With LDA, we obtain for the La-Y-Rh-Sn compound LaYRh6Sn4 in P6/mmm, #191 (remark: doubtful) a D(E) averaged from about 0.4 eV below to about 0.4 eV above E_F of 0.383 states/eV per atom.
With PBEsol, we obtain for ZrSnSe4 (zirconium tin selenide) in Imma, #74 (+1% biaxial strain in the (100) plane) a D(E) averaged from about 0.4 eV below to about 0.4 eV above E_F of 0.302 states/eV per atom.
Calculations on Hf2ZrSnSe8 (hafnium zirconium tin selenide) in P2/m, #10 (on the lattice of Hf2ZrSnS8) with PBE+D3(BJ) yield a D(E) averaged from about 0.4 eV below to about 0.4 eV above E_F of 0.170 states/eV per atom.
With PBE, we obtain for YInN2 (yttrium indium nitride) in P4/mmm, #123 (remark: doubtful) a D(E) averaged from about 0.4 eV below to about 0.4 eV above E_F of 0.050 states/eV per atom.
With PBE, we obtain for Pd2NI in P42 a D(E) averaged from about 0.4 eV below to about 0.4 eV above E_F of 0.707 states/eV per atom.
With PBE, we obtain for W3NbS8 (tungsten niobium sulfide) in P-6m2, #187 (-1.5% biaxial strain in the (0001) plane) (remark: doubtful) a D(E) averaged from about 0.4 eV below to about 0.4 eV above E_F of 0.187 states/eV per atom.
With PBE, we obtain for the Ta-Nb-W compound TaNbW2 in P2/m, #10 a D(E) averaged from about 0.4 eV below to about 0.4 eV above E_F of 0.730 states/eV per atom.
Calculations on WMoN2 (tungsten molybdenum nitride) in P3m1, #156 (P3m1 order with 12% unlike pairs) with PBE+SOC yield a D(E) averaged from about 0.4 eV below to about 0.4 eV above E_F of 0.390 states/eV per atom.
Calculations on LuLaRu6Si4 (lutetium lanthanum ruthenium silicide) in P6/mmm, #191 (at 4.5 GPa) with PBEsol yield a D(E) averaged from about 0.4 eV below to about 0.4 eV above E_F of 0.787 states/eV per atom.
With PBE, we obtain for Ta2Nb3TiC6 in Pm (-3.6% uniaxial strain along [010]) a D(E) averaged from about 0.4 eV below to about 0.4 eV above E_F of 0.340 states/eV per atom.
Calculations on Nb2CN in Imma, #74 with PBE yield a D(E) averaged from about 0.4 eV below to about 0.4 eV above E_F of 0.373 states/eV per atom and a total-energy difference E − E(ordered P4/mmm) of -18.29 meV atom⁻¹.
Calculations on Ta4WTiC6 in C2/m (+2.4% biaxial strain in the (100) plane) with revTPSS yield a D(E) averaged from about 0.4 eV below to about 0.4 eV above E_F of 0.339 states/eV per atom.
Calculations on Mo6AgS8 Chevrel phase with GFN1-xTB (tight binding) yield a D(E) averaged from about 0.4 eV below to about 0.4 eV above E_F of 0.765 states/eV per atom.
Calculations on Pb6C5 (lead carbide) in C2/m, #12 (on the lattice of Sn6C5) with PBEsol yield a D(E) averaged from about 0.4 eV below to about 0.4 eV above E_F of 0.349 states/eV per atom.
Calculations on PtNi3Si4 (platinum nickel silicide) in Cmc2_1, #36 (+0.8% uniaxial strain along [010]) with PBE yield a D(E) averaged from about 0.4 eV below to about 0.4 eV above E_F of 0.306 states/eV per atom, an E(ε) − E(0) of 0.418 meV atom⁻¹ and an axial stress under uniaxial loading (tensile positive) of 1.386 GPa.
With vdW-DF-cx, we obtain for VPtS2Se2 in P-3m1, #164 (+0.8% biaxial strain in the (0001) plane) a D(E) averaged from about 0.4 eV below to about 0.4 eV above E_F of 0.475 states/eV per atom, a DOS spin polarization near E_F of 71.31 % and a maximum atom-resolved spin moment of 1.324 μ_B.
With PBE, we obtain for cubic SrVO3 (spins alternating (111) planes) a D(E) averaged from about 0.4 eV below to about 0.4 eV above E_F of 0.341 states/eV per atom.
With PBE+D3(BJ), we obtain for Nb4SSe7 in Pm, #6 (remark: doubtful) a D(E) averaged from about 0.4 eV below to about 0.4 eV above E_F of 0.693 states/eV per atom.
With LDA (VWN), we obtain for RuCoNi2Si8 (ruthenium cobalt nickel silicide) in Cmmm, #65 (+1.5% biaxial strain in the (001) plane) a D(E) averaged from about 0.4 eV below to about 0.4 eV above E_F of 0.283 states/eV per atom.
With PBE, we obtain for ZrNbTi2O8 (zirconium niobium titanium oxide) in C222, #21 (+2.4% biaxial strain in the (010) plane, other dimensions held) (remark: doubtful: the average over energy may be far from the value at the Fermi level itself, and can even change the other way) a D(E) averaged from about 0.4 eV below to about 0.4 eV above E_F of 0.350 states/eV per atom.
Calculations on Ca3CrReSe7 (calcium chromium rhenium selenide) in I4mm, #107 with PBEsol yield a D(E) averaged from about 0.4 eV below to about 0.4 eV above E_F of 0.550 states/eV per atom, a DOS spin polarization near E_F of 13.57 % and a maximum atom-resolved spin moment of 2.925 μ_B.
Calculations on Mo2SeTe3 in Pm (-1% biaxial strain in the (001) plane) with rev-vdW-DF2 yield a D(E) averaged from about 0.4 eV below to about 0.4 eV above E_F of 0.345 states/eV per atom, an E(ε) − E(0) of 2.168 meV atom⁻¹ and a mean in-plane normal stress in the tension-positive convention of -1.427 GPa.
With SCAN, we obtain for Ga3AlB2N6 in P3m1, #156 a D(E) averaged from about 0.4 eV below to about 0.4 eV above E_F of 0.057 states/eV per atom.
With r2SCAN, we obtain for the Hf-Zr-Ti-W compound HfZrTi2W8 in P3m1, #156 a D(E) averaged from about 0.4 eV below to about 0.4 eV above E_F of 0.507 states/eV per atom.